Relaxed structures from a DFT study of an O vacancy holding one H in amorphous In-W oxide (In:W = 14:1)

They can include metastable forms and reference structures, such as a clean host or a free molecule. Learned potentials proposed many of the starting structures, and made any amorphous part.

A periodic cell (HIn56O95W4, charge +1), relaxed in r2SCAN:
156
Lattice="12.7954 0 0 0 12.7954 0 0 0 12.7954" pbc="T T T"
O 8.254 0.268 0.232
O 1.667 1.527 0.335
O 6.71 2.709 0.328
O 0.277 8.144 0.292
O 9.73 10.148 0.612
In 1.495 9.857 0.686
O 3.767 9.985 0.675
O 0.401 4.564 0.806
O 5.196 12.702 0.759
In 11.147 8.617 0.963
O 11.121 0.235 1.169
In 1.442 6.508 1.189
In 0.394 0.141 1.265
O 4.083 2.588 1.306
In 5.462 4.321 1.27
O 9.949 6.814 1.313
O 5.714 6.982 1.317
O 7.744 4.993 1.367
In 6.808 1.022 1.543
In 1.955 3.219 1.549
O 3.034 5.133 1.631
In 11.541 3.454 1.685
In 7.786 10.506 1.773
O 9.448 2.411 1.883
O 1.777 11.503 1.926
In 7.771 7.056 1.954
O 12.027 10.47 2.008
O 2.299 8.253 2.078
In 4.434 8.449 2.055
In 4.089 11.491 2.136
O 0.046 2.046 2.514
O 5.763 10.156 2.676
In 9.97 0.455 2.79
O 8.391 8.85 2.87
O 8.054 12.328 2.903
In 8.756 4.111 3.003
O 11.682 8.344 3.036
O 3.278 0.293 3.218
O 10.819 4.616 3.187
In 4.284 2.061 3.395
O 5.262 4.241 3.428
In 10.547 6.666 3.372
O 6.464 1.714 3.511
O 2.484 3.229 3.639
In 3.217 5.264 3.695
W 11.794 10.234 3.746
H 10.415 11.39 3.704
O 8.51 6.233 3.911
O 1.233 6.405 3.862
O 3.356 10.129 3.903
O 3.989 7.25 3.991
O 12.533 12.149 4.04
In 2.075 8.365 4.222
In 1.876 11.862 4.222
O 0.649 9.938 4.486
O 10.43 1.359 4.618
In 12.499 1.612 4.586
In 5.281 10.165 4.842
In 7.262 12.752 4.84
O 5.273 12.28 4.873
O 8.497 3.658 5.007
In 8.261 8.962 4.955
O 10.525 9.384 4.99
O 6.284 8.333 5.102
In 6.413 3.19 5.166
In 0.108 5.713 5.447
O 1.476 1.027 5.538
O 0.121 3.569 5.451
O 10.881 6.428 5.466
O 4.436 2.294 5.6
In 5.248 6.646 5.552
O 7.412 10.768 5.669
In 2.299 3.055 5.766
O 3.058 5.046 5.817
In 8.982 5.489 6.049
O 7.651 1.461 6.248
O 6.321 4.994 6.19
O 12.669 7.999 6.183
O 2.701 11.722 6.227
In 9.719 2.195 6.393
In 4.312 0.382 6.476
O 2.358 8.824 6.508
O 8.99 7.799 6.566
W 11.008 8.233 6.678
O 4.667 10.331 6.939
O 10.359 4.082 7.115
O 11.884 1.438 7.38
W 2.833 10.246 7.437
O 0.593 5.523 7.46
O 4.594 6.664 7.511
O 10.983 9.786 7.544
In 1.127 0.531 7.616
In 12.412 3.629 7.656
O 1.604 2.85 7.751
In 2.639 5.698 7.801
In 6.662 10.811 7.824
O 5.807 12.773 7.9
O 8.217 5.455 8.045
O 10.932 7.144 8.205
O 3.267 0.81 8.295
In 5.888 4.928 8.307
O 1.435 11.215 8.341
O 8.392 11.88 8.286
O 6.602 8.868 8.417
In 7.517 1.121 8.477
O 9.404 1.985 8.57
In 8.039 7.423 8.658
O 6.609 3.11 8.941
O 3.824 4.361 9.058
In 4.786 7.988 9.12
O 3.433 9.685 9.066
In 9.978 10.824 9.07
In 9.437 4.075 9.233
In 11.372 1.225 9.522
O 2.745 6.911 9.516
In 2.534 2.484 9.587
O 0.831 0.943 9.725
O 11.597 3.451 9.674
O 9.382 8.659 9.685
In 4.703 0.187 9.771
O 6.325 6.463 9.771
O 12.444 8.628 9.815
O 11.583 11.872 9.86
W 11.131 7.429 10.128
O 5.661 11.162 10.282
O 9.918 5.905 10.367
O 6.746 0.92 10.489
In 0.988 11.688 10.491
O 12.49 6.278 10.738
In 1.398 7.88 10.84
O 4.237 2.049 10.872
In 6.263 3 11.041
O 1.71 3.841 10.96
In 3.262 5.256 10.956
O 9.097 11.121 10.97
O 8.375 3.767 11.17
O 4.764 8.324 11.172
O 3.172 12.262 11.189
O 1.917 9.837 11.343
O 10.469 1.124 11.385
In 12.524 4.275 11.423
In 4.077 10.27 11.404
In 7.207 11.953 11.536
O 10.606 8.112 11.746
In 8.682 9.169 11.759
In 5.949 6.858 11.912
O 5.17 4.85 11.959
O 2.425 6.669 12.175
In 10.692 11.947 12.183
In 9.194 5.488 12.401
O 7.934 7.245 12.362
O 0.042 11.575 12.386
In 9.122 2.217 12.485
In 3.624 1.043 12.645
O 10.709 3.942 12.607
O 7.011 10.15 12.676

A periodic cell (HIn56O95W4, charge +1), relaxed in HSE06:
156
Lattice="12.7954 0 0 0 12.7954 0 0 0 12.7954" pbc="T T T"
O 8.197 0.399 0.199
O 1.624 1.51 0.346
O 0.292 8.15 0.331
O 6.518 2.809 0.361
O 9.757 10.138 0.608
In 1.53 9.83 0.68
O 3.778 9.97 0.677
O 0.441 4.573 0.837
O 5.145 12.74 0.782
In 11.163 8.614 0.966
O 11.11 0.192 1.171
In 1.478 6.498 1.163
In 0.38 0.11 1.257
O 3.976 2.554 1.333
In 5.257 4.34 1.251
O 7.849 5.013 1.341
O 9.973 6.84 1.315
O 5.735 6.997 1.311
In 6.748 1.102 1.498
In 1.914 3.188 1.585
In 11.57 3.504 1.704
O 3.067 5.124 1.653
In 7.794 10.516 1.795
O 9.494 2.445 1.864
In 7.792 7.05 1.933
O 1.774 11.483 1.901
O 12.005 10.483 2.044
O 2.343 8.214 2.075
In 4.461 8.445 2.066
In 4.077 11.485 2.123
O 0.015 2.043 2.52
O 5.751 10.167 2.674
In 9.967 0.501 2.772
O 8.357 8.848 2.867
O 8.087 12.34 2.888
In 8.781 4.141 2.987
O 11.676 8.354 3.042
O 3.274 0.249 3.249
O 10.831 4.654 3.187
In 4.243 2.03 3.404
O 5.226 4.226 3.411
In 10.543 6.694 3.383
O 6.426 1.699 3.487
O 2.465 3.227 3.655
In 3.205 5.257 3.728
W 11.802 10.227 3.763
H 10.459 11.399 3.784
O 8.526 6.255 3.917
O 1.248 6.41 3.916
O 3.357 10.112 3.901
O 4.002 7.228 4.011
O 12.567 12.133 4.067
In 2.093 8.357 4.209
In 1.881 11.833 4.237
O 0.659 9.913 4.48
O 10.44 1.358 4.615
In 12.505 1.593 4.588
In 5.276 10.179 4.829
In 7.264 12.763 4.804
In 8.257 8.953 4.946
O 5.294 12.277 4.903
O 8.457 3.675 4.969
O 10.528 9.36 4.997
In 6.379 3.222 5.107
O 6.278 8.358 5.111
O 0.11 3.556 5.454
In 0.104 5.698 5.463
O 10.895 6.43 5.474
O 1.466 1.028 5.558
O 4.432 2.28 5.587
In 5.265 6.675 5.572
O 7.437 10.777 5.637
In 2.283 3.044 5.779
O 3.036 5.016 5.834
In 9.013 5.474 6.043
O 7.665 1.445 6.23
O 6.266 4.98 6.197
O 12.649 8.011 6.243
O 2.726 11.73 6.228
In 9.703 2.177 6.386
In 4.331 0.387 6.49
O 8.981 7.793 6.549
O 2.356 8.852 6.513
W 10.99 8.238 6.686
O 4.676 10.326 6.923
O 10.35 4.048 7.089
O 11.885 1.422 7.395
W 2.852 10.255 7.432
O 0.595 5.491 7.458
O 4.583 6.681 7.51
In 1.139 0.533 7.622
In 12.403 3.605 7.647
O 10.939 9.778 7.552
In 6.694 10.809 7.748
O 1.593 2.828 7.756
In 2.637 5.705 7.791
O 5.814 12.754 7.913
O 8.237 5.458 8.027
O 10.883 7.149 8.216
O 3.29 0.818 8.301
In 5.879 4.926 8.309
O 1.467 11.225 8.338
O 8.385 11.871 8.307
O 6.621 8.889 8.407
In 7.509 1.122 8.475
O 9.387 1.984 8.565
In 8.043 7.427 8.641
O 6.627 3.142 8.986
O 3.815 4.366 9.035
O 3.456 9.686 9.046
In 4.812 8.002 9.107
In 9.972 10.828 9.079
In 9.425 4.063 9.232
In 11.393 1.209 9.508
O 2.739 6.911 9.5
In 2.543 2.484 9.576
O 0.841 0.929 9.717
O 11.585 3.44 9.659
O 6.336 6.472 9.742
O 9.367 8.646 9.709
In 4.701 0.178 9.785
O 12.434 8.588 9.807
O 11.589 11.857 9.842
W 11.113 7.416 10.129
O 9.918 5.885 10.385
O 5.642 11.191 10.362
O 6.736 0.923 10.474
In 1.008 11.691 10.489
O 12.472 6.271 10.733
In 1.393 7.876 10.807
O 4.222 2.036 10.876
O 1.705 3.842 10.934
In 3.248 5.265 10.917
O 9.114 11.129 10.986
In 6.277 2.985 11.069
O 8.412 3.717 11.213
O 4.786 8.326 11.154
O 3.147 12.253 11.189
O 1.922 9.816 11.339
O 10.545 1.092 11.384
In 12.532 4.277 11.389
In 4.072 10.261 11.41
In 7.232 11.975 11.53
O 10.62 8.111 11.739
In 8.698 9.175 11.779
O 5.12 4.902 11.937
In 5.963 6.861 11.898
O 2.393 6.654 12.138
In 10.738 11.914 12.164
In 9.209 5.481 12.419
O 7.939 7.251 12.352
O 0.05 11.562 12.369
In 9.252 2.213 12.474
In 3.573 1.041 12.633
O 10.772 3.953 12.607
O 7.061 10.202 12.697

A periodic cell (HIn56O95W4, net moment 1 μB), relaxed in r2SCAN:
156
Lattice="12.7954 0 0 0 12.7954 0 0 0 12.7954" pbc="T T T"
O 8.316 0.328 0.147
O 0.334 8.215 0.167
O 1.644 1.491 0.344
O 6.52 2.787 0.363
O 0.477 4.836 0.557
O 9.88 10.077 0.641
In 1.503 9.949 0.667
O 3.829 9.986 0.692
O 5.309 12.756 0.741
In 11.21 8.44 0.906
O 11.083 0.316 1.149
In 1.543 6.615 1.067
In 5.326 4.37 1.249
O 10.505 6.412 1.208
In 0.383 0.146 1.318
O 3.952 2.637 1.29
O 5.476 6.993 1.35
In 6.979 1.126 1.528
In 1.839 3.258 1.474
O 7.667 5.174 1.471
O 2.971 5.129 1.637
In 11.591 4.358 1.679
O 9.003 2.277 1.929
In 7.988 10.28 1.906
O 1.958 11.549 1.879
O 12.214 10.36 2.024
O 2.14 8.323 2.122
In 4.283 8.512 2.175
In 4.282 11.497 2.153
O 12.719 2.7 2.317
O 8.641 8.352 2.493
In 7.043 7.047 2.737
O 5.969 10.141 2.667
In 10.035 0.576 2.83
O 8.235 12.214 2.936
In 8.602 4.028 3.028
O 11.643 8.157 3.087
O 3.457 0.299 3.219
In 4.289 2.147 3.347
In 10.001 6.808 3.309
O 0.056 0.028 3.439
O 5.221 4.24 3.432
O 10.584 4.71 3.375
O 6.452 1.666 3.521
H 10.738 11.24 3.596
O 2.41 3.161 3.671
In 3.024 5.219 3.714
W 11.843 9.897 3.692
O 3.572 9.909 3.809
O 1.162 6.401 3.919
O 3.834 7.135 4.001
O 8.207 5.951 4.081
In 1.89 12.052 4.097
In 12.662 1.944 4.294
In 2.06 8.355 4.291
O 0.651 10.125 4.494
O 10.61 1.409 4.626
O 6.272 7.979 4.558
In 7.207 12.734 4.734
In 5.539 9.959 4.806
O 5.288 12.099 4.839
O 10.438 9.469 4.977
O 8.484 3.519 5.075
In 6.419 3.087 5.252
In 12.679 5.772 5.396
O 10.651 6.485 5.379
O 0.154 3.655 5.467
In 5.177 6.505 5.507
O 1.501 1.066 5.559
O 4.47 2.214 5.603
In 2.38 3.026 5.835
O 3.188 4.976 5.839
O 7.386 10.751 5.785
O 12.459 7.981 6.008
In 8.813 5.417 6.115
In 9.419 11.092 6.131
O 2.735 11.626 6.06
O 6.324 4.917 6.244
O 7.651 1.351 6.261
In 4.338 0.269 6.41
In 9.764 2.171 6.368
O 2.252 8.773 6.491
W 10.779 8.118 6.625
O 8.936 7.625 6.727
O 4.681 10.185 6.849
O 10.359 4.087 7.119
W 2.833 10.216 7.342
O 11.897 1.436 7.435
O 0.553 5.56 7.389
O 10.665 9.827 7.407
O 4.553 6.692 7.455
In 1.136 0.553 7.593
In 12.414 3.645 7.639
In 2.592 5.733 7.744
O 1.6 2.873 7.782
In 6.607 10.749 7.92
O 5.829 12.701 7.9
O 8.579 11.682 8.127
O 3.307 0.788 8.232
O 8.168 5.347 8.162
O 11.063 7.213 8.203
O 1.478 11.234 8.245
In 5.834 4.879 8.336
O 6.591 8.812 8.448
In 7.497 1.124 8.457
O 9.392 1.94 8.551
In 7.983 7.336 8.763
O 6.536 3.042 8.964
O 3.778 4.377 9.016
O 3.429 9.699 8.989
In 4.745 7.968 9.098
In 10.084 10.657 9.245
In 9.448 4.013 9.27
In 11.418 1.171 9.498
O 2.701 6.94 9.462
In 2.562 2.478 9.591
O 0.89 0.92 9.722
O 11.602 3.421 9.665
O 9.387 8.596 9.708
In 4.715 0.182 9.767
O 6.207 6.416 9.756
O 11.676 11.806 9.831
O 12.364 8.715 9.898
W 11.127 7.392 10.143
O 10.004 5.845 10.336
O 5.711 11.142 10.271
O 6.762 0.861 10.465
In 1.021 11.692 10.492
O 12.566 6.307 10.676
In 1.392 7.942 10.802
O 4.241 2.029 10.876
O 1.722 3.849 10.946
In 3.251 5.288 10.91
O 9.107 11.082 11.026
In 6.302 2.949 11.084
O 4.834 8.378 11.13
O 8.411 3.688 11.227
O 3.227 12.26 11.201
O 10.576 1.036 11.347
O 1.959 9.885 11.309
In 12.515 4.293 11.353
In 4.11 10.273 11.419
In 7.185 11.938 11.637
O 10.555 8.007 11.769
In 8.673 9.117 11.823
O 5.117 4.894 11.945
In 5.908 6.882 11.968
O 2.586 6.814 12.111
O 7.929 7.172 12.062
In 10.713 11.899 12.258
O 0.073 11.573 12.421
In 9.37 2.184 12.522
In 9.094 5.492 12.513
O 10.706 3.923 12.624
In 3.636 1.039 12.688
O 7.11 10.151 12.782

A periodic cell (HIn56O95W4, net moment 1 μB), relaxed in HSE06:
156
Lattice="12.7954 0 0 0 12.7954 0 0 0 12.7954" pbc="T T T"
O 7.214 10.167 0.039
O 8.279 0.414 0.111
O 0.354 8.258 0.233
O 1.632 1.496 0.281
O 6.423 2.875 0.371
O 0.534 4.864 0.473
In 1.65 9.871 0.627
O 10.023 10.112 0.638
O 5.308 0.002 0.746
O 3.896 9.983 0.694
In 11.236 8.443 0.936
In 1.603 6.611 0.975
O 11.091 0.386 1.057
In 0.402 0.129 1.204
In 5.125 4.362 1.22
O 10.585 6.439 1.239
O 3.872 2.596 1.284
O 5.533 6.955 1.332
In 6.995 1.225 1.5
In 1.808 3.244 1.452
O 7.901 5.196 1.501
In 11.648 4.523 1.639
O 2.969 5.115 1.649
O 9.052 2.27 1.938
O 1.837 11.458 1.854
In 8.07 10.292 1.953
O 2.271 8.244 2.057
In 4.396 8.478 2.212
In 4.361 11.479 2.156
O 12.716 2.878 2.298
O 8.684 8.326 2.376
In 7.151 6.964 2.662
O 6.041 10.178 2.657
In 10.133 0.462 2.826
O 8.282 12.213 2.93
In 8.796 4.038 3.037
O 11.625 8.368 3.061
O 3.425 0.227 3.159
O 0.145 0.237 3.275
In 4.242 2.083 3.323
In 10.066 6.895 3.348
O 10.992 11.12 3.309
O 5.186 4.2 3.391
O 10.74 4.819 3.423
O 6.409 1.639 3.479
O 2.395 3.142 3.664
In 2.973 5.207 3.737
O 3.661 9.851 3.743
O 1.125 6.448 3.958
O 3.803 7.088 4.032
In 1.808 12.066 4.038
O 8.316 5.981 4.105
In 12.658 2.024 4.219
In 2.068 8.395 4.202
O 0.689 10.143 4.241
W 11.66 9.824 4.251
O 6.249 7.953 4.396
O 10.628 1.449 4.574
In 7.231 12.75 4.697
In 5.594 9.963 4.77
O 5.322 12.1 4.817
O 8.468 3.506 5.026
O 9.985 9.236 5.01
In 6.387 3.109 5.134
In 12.635 5.677 5.327
O 1.476 1.03 5.548
O 0.164 3.624 5.471
In 5.218 6.529 5.466
O 10.708 6.5 5.458
O 4.463 2.172 5.555
H 11.466 11.059 5.66
In 2.387 2.96 5.826
O 3.165 4.901 5.827
O 12.186 8.507 5.806
O 7.412 10.756 5.776
O 2.774 11.598 5.989
In 8.795 5.349 6.131
In 9.452 11.194 6.133
O 7.62 1.367 6.236
O 6.322 4.903 6.204
In 9.746 2.136 6.331
In 4.36 0.243 6.389
O 2.193 8.798 6.421
W 10.588 8.099 6.665
O 8.821 7.516 6.768
O 4.692 10.117 6.779
O 10.351 4.045 7.072
O 0.533 5.576 7.308
W 2.834 10.206 7.263
O 11.903 1.425 7.437
O 4.562 6.693 7.394
O 10.375 9.75 7.465
In 1.128 0.535 7.569
In 12.408 3.634 7.621
In 2.588 5.72 7.668
O 1.588 2.862 7.766
In 6.635 10.716 7.827
O 5.815 12.642 7.9
O 8.551 11.733 8.136
O 3.321 0.783 8.206
O 8.164 5.302 8.184
O 11.081 7.241 8.181
O 1.506 11.225 8.183
In 5.831 4.84 8.299
In 7.485 1.1 8.43
O 9.376 1.93 8.513
O 6.618 8.822 8.491
In 7.953 7.287 8.844
O 3.779 4.372 8.946
O 3.435 9.677 8.9
O 6.543 3.036 8.989
In 4.75 7.968 9.041
In 9.438 3.965 9.273
In 10.017 10.685 9.265
O 2.697 6.926 9.372
In 11.431 1.153 9.464
In 2.58 2.454 9.548
O 11.601 3.417 9.638
O 0.894 0.875 9.692
O 6.169 6.388 9.717
In 4.713 0.152 9.758
O 9.385 8.555 9.753
O 11.663 11.774 9.809
O 12.353 8.694 9.896
W 11.112 7.387 10.162
O 10.028 5.836 10.284
O 6.758 0.837 10.436
O 5.701 11.158 10.361
In 1.028 11.67 10.472
O 12.561 6.311 10.652
In 1.406 7.943 10.682
In 3.25 5.285 10.818
O 4.239 2 10.85
O 1.728 3.849 10.858
In 6.361 2.889 11.09
O 4.83 8.356 11.085
O 9.104 11.063 11.059
O 3.203 12.237 11.188
O 10.582 1.019 11.289
O 8.462 3.647 11.259
In 12.54 4.299 11.302
O 1.986 9.854 11.269
In 4.13 10.255 11.413
In 7.194 11.945 11.664
O 10.573 7.96 11.799
O 5.046 4.939 11.937
In 5.904 6.871 11.935
In 8.714 9.097 11.877
O 2.555 6.813 11.998
O 7.934 7.139 11.998
In 10.746 11.894 12.206
O 0.057 11.51 12.398
In 9.111 5.471 12.514
In 9.516 2.164 12.579
O 10.758 3.965 12.615
In 3.628 1.021 12.654

A periodic cell (HIn56O95W4, charge -1), relaxed in r2SCAN:
156
Lattice="12.7954 0 0 0 12.7954 0 0 0 12.7954" pbc="T T T"
O 8.405 0.111 0.141
O 0.194 8.234 0.207
O 1.689 1.538 0.291
O 7.005 2.504 0.274
O 3.742 9.97 0.618
O 0.36 4.819 0.695
In 1.362 9.996 0.711
O 9.752 9.999 0.684
O 5.213 12.722 0.68
In 11.069 8.414 0.996
In 1.361 6.665 1.129
O 4.055 2.75 1.224
O 5.506 7.03 1.199
In 5.068 4.718 1.314
In 0.337 0.296 1.35
In 1.853 3.32 1.399
O 9.751 6.538 1.369
In 6.935 0.818 1.524
O 7.244 5.001 1.455
O 11.04 0.054 1.649
O 2.905 5.234 1.595
O 9.552 2.826 1.696
In 11.391 3.868 1.669
In 7.688 10.439 1.75
O 1.93 11.655 1.814
In 7.59 6.99 1.879
O 2.135 8.391 2.103
In 4.291 8.476 2.068
In 4.127 11.513 2.054
O 0.023 2.451 2.186
O 12.239 10.145 2.25
In 7.987 3.596 2.735
O 5.669 10.081 2.659
O 8.197 8.733 2.769
O 7.797 12.192 2.829
O 11.511 7.938 3.008
O 3.585 0.342 3.298
O 6.551 2.081 3.284
In 4.33 2.28 3.315
O 0.24 0.099 3.547
O 4.987 4.472 3.451
O 11.465 4.845 3.471
In 10.191 6.427 3.459
O 2.361 3.195 3.633
In 2.946 5.304 3.699
In 10.889 12.318 3.658
O 1.212 6.534 3.942
O 3.871 7.257 3.911
W 11.889 9.612 3.921
O 3.344 10.19 3.928
In 2 12.006 4.145
O 8.242 6.453 4.179
In 0.028 2.054 4.277
In 2.083 8.461 4.295
O 0.645 10.255 4.601
O 10.862 1.41 4.702
O 8.481 3.652 4.744
In 8.032 8.586 4.894
O 10.185 9.191 4.89
In 5.288 10.153 4.854
O 5.596 12.289 4.968
In 7.665 12.389 4.969
O 6.033 8.172 5.137
H 9.447 12.185 5.072
In 12.632 5.677 5.207
In 6.599 2.896 5.401
In 5.13 6.347 5.42
O 0.299 3.651 5.545
O 4.549 2.28 5.559
O 10.653 6.402 5.611
O 12.337 8.277 5.617
O 1.615 1.159 5.689
O 3.213 5.054 5.808
O 7.339 10.427 5.769
In 2.468 3.076 5.872
In 8.823 5.295 6.026
O 6.34 4.809 6.2
O 2.784 11.73 6.178
O 7.86 1.407 6.311
In 4.382 0.359 6.407
In 10.042 1.967 6.492
O 2.214 8.866 6.518
W 10.797 8.277 6.609
O 8.909 7.914 6.755
O 4.645 10.272 6.973
O 10.311 3.981 7.089
O 0.489 5.745 7.245
O 10.892 9.855 7.439
W 2.802 10.275 7.419
O 12.014 1.579 7.545
O 4.585 6.599 7.47
In 1.143 0.561 7.66
In 12.455 3.799 7.664
In 2.537 5.641 7.763
O 1.751 3.345 7.869
In 6.667 10.755 7.855
O 5.831 12.757 7.896
O 8.163 5.435 8.01
O 3.309 0.956 8.228
O 11.099 7.277 8.17
In 5.879 4.909 8.313
O 1.478 11.302 8.326
O 8.396 11.827 8.381
In 7.577 1.09 8.493
O 6.62 8.858 8.563
O 9.493 1.903 8.689
In 8.052 7.383 8.754
O 6.669 3.095 8.954
In 4.753 7.981 9.002
O 3.348 9.657 9.05
O 3.89 4.434 9.125
In 10.103 10.879 9.114
In 9.399 4.045 9.168
O 2.616 6.927 9.439
In 2.609 2.57 9.614
O 11.748 12.015 9.604
In 4.716 0.222 9.738
In 11.456 1.328 9.668
O 11.629 3.554 9.663
O 9.432 8.697 9.713
O 0.946 1.072 9.768
O 6.324 6.445 9.768
O 12.27 8.872 10.004
O 9.817 5.987 10.116
W 11.156 7.459 10.079
O 5.645 11.169 10.249
O 6.777 0.901 10.473
O 12.527 6.33 10.551
In 0.931 11.815 10.576
In 1.405 8.024 10.783
O 4.306 2.067 10.876
In 3.245 5.376 10.932
O 1.773 3.888 11.05
O 9.275 11.115 11.034
In 6.311 2.997 11.096
O 8.392 3.841 11.126
O 4.655 8.321 11.055
O 3.179 12.307 11.145
O 1.842 9.963 11.348
In 12.578 4.36 11.396
In 4.042 10.295 11.366
In 7.286 11.906 11.426
O 10.676 1.178 11.616
In 5.887 6.914 11.831
O 10.496 7.759 11.826
In 8.749 9.149 11.756
O 5.121 4.89 11.946
O 2.409 6.813 12.138
In 9.242 5.61 12.192
O 7.86 7.24 12.353
In 9.142 2.263 12.487
O 10.758 4.168 12.45
O 12.723 11.679 12.48
In 3.641 1.083 12.642
O 7.046 10.117 12.586
In 10.496 12.023 12.615

A periodic cell (HIn56O95W4, charge -1), relaxed in HSE06:
156
Lattice="12.7954 0 0 0 12.7954 0 0 0 12.7954" pbc="T T T"
O 8.399 0.115 0.122
O 7.012 2.494 0.248
O 0.194 8.235 0.246
O 1.685 1.543 0.332
O 3.734 9.959 0.621
O 0.382 4.808 0.69
In 1.372 9.973 0.715
O 9.763 9.981 0.685
O 5.165 12.742 0.697
In 11.071 8.405 1.004
In 1.378 6.656 1.092
O 4.036 2.758 1.223
O 5.509 7.04 1.176
In 5.041 4.724 1.317
In 0.343 0.282 1.356
In 1.844 3.319 1.437
O 9.735 6.529 1.374
In 6.907 0.811 1.485
O 7.193 4.99 1.511
O 2.892 5.24 1.621
O 11.053 0.036 1.663
O 9.551 2.865 1.674
In 11.401 3.885 1.673
In 7.655 10.415 1.744
In 7.594 6.971 1.84
O 1.919 11.631 1.808
In 4.104 11.508 2.047
O 2.158 8.355 2.103
In 4.297 8.462 2.062
O 0.01 2.467 2.213
O 12.238 10.141 2.279
In 7.977 3.571 2.726
O 5.633 10.074 2.653
O 8.139 8.71 2.755
O 7.724 12.175 2.782
O 11.479 7.955 3.015
O 3.578 0.333 3.291
O 6.551 2.064 3.269
In 4.322 2.271 3.308
O 4.959 4.436 3.44
O 0.269 0.112 3.545
O 11.466 4.875 3.462
In 10.191 6.44 3.468
O 2.362 3.199 3.645
In 2.955 5.307 3.72
In 10.933 12.317 3.672
O 3.892 7.25 3.922
W 11.889 9.62 3.938
O 3.331 10.186 3.938
O 1.236 6.543 4.023
O 8.273 6.469 4.22
In 2.01 12.004 4.156
In 0.032 2.051 4.291
In 2.1 8.458 4.288
O 0.641 10.262 4.599
O 10.888 1.38 4.746
O 8.44 3.678 4.732
In 5.278 10.156 4.844
In 8.028 8.581 4.881
O 10.174 9.193 4.896
In 7.638 12.413 4.907
H 9.411 12.23 4.997
O 5.588 12.28 4.986
In 12.632 5.668 5.227
O 6.034 8.191 5.161
In 6.581 2.917 5.395
O 0.291 3.647 5.547
In 5.125 6.379 5.458
O 4.552 2.264 5.555
O 10.673 6.411 5.631
O 12.314 8.32 5.627
O 1.607 1.167 5.709
O 7.351 10.445 5.718
O 3.216 5.044 5.825
In 2.47 3.074 5.871
In 8.857 5.287 6.025
O 6.296 4.809 6.219
O 2.808 11.747 6.175
O 7.846 1.42 6.302
In 4.4 0.362 6.428
In 10.047 1.947 6.515
O 2.211 8.902 6.511
W 10.783 8.295 6.612
O 8.908 7.94 6.752
O 4.646 10.274 6.961
O 10.315 3.958 7.085
O 0.497 5.709 7.259
W 2.81 10.292 7.408
O 4.574 6.621 7.485
O 10.871 9.854 7.455
O 12.014 1.57 7.567
In 1.154 0.576 7.673
In 12.466 3.774 7.669
In 2.539 5.641 7.763
In 6.704 10.753 7.775
O 1.754 3.307 7.863
O 5.84 12.729 7.912
O 8.185 5.447 7.994
O 3.334 0.95 8.247
O 11.092 7.297 8.171
In 5.875 4.915 8.32
O 1.498 11.317 8.306
O 8.399 11.819 8.392
In 7.571 1.087 8.482
O 6.633 8.888 8.552
O 9.483 1.901 8.682
In 8.049 7.397 8.731
O 6.669 3.111 8.97
In 4.773 8.011 8.994
O 3.349 9.658 9.027
O 3.886 4.441 9.113
In 10.111 10.897 9.121
In 9.407 4.042 9.161
O 2.611 6.92 9.43
In 2.625 2.569 9.605
O 11.755 12.021 9.607
In 11.462 1.326 9.677
O 11.636 3.539 9.663
O 6.333 6.464 9.743
O 9.43 8.668 9.732
In 4.718 0.207 9.756
O 0.956 1.069 9.769
O 12.281 8.842 10.008
O 9.85 5.966 10.105
W 11.157 7.45 10.073
O 5.621 11.189 10.326
O 6.788 0.889 10.454
O 12.517 6.326 10.547
In 0.938 11.832 10.593
In 1.419 8.03 10.747
O 4.312 2.057 10.877
In 3.24 5.375 10.915
O 1.773 3.892 11.015
O 4.667 8.326 11.041
O 9.295 11.1 11.039
In 6.328 2.975 11.086
O 8.419 3.838 11.126
O 3.156 12.312 11.155
In 12.589 4.364 11.385
O 1.834 9.956 11.351
In 4.028 10.293 11.382
In 7.314 11.895 11.403
O 10.659 1.172 11.609
In 5.888 6.912 11.813
O 10.506 7.74 11.827
In 8.771 9.136 11.766
O 5.103 4.911 11.944
O 2.393 6.81 12.104
In 9.281 5.616 12.169
O 7.864 7.212 12.335
In 9.146 2.266 12.484
O 10.79 4.191 12.457
O 12.716 11.697 12.477
In 3.619 1.098 12.637
O 7.082 10.113 12.577
In 10.495 12.028 12.627
